formula  symmetry  method  band gap of the bands used, in HSE06 with spin-orbit coupling [eV]
Ag2CdGeTe4  I-4, #82  r²SCAN's bands fitted to HSE06's (with spin-orbit coupling)  0.64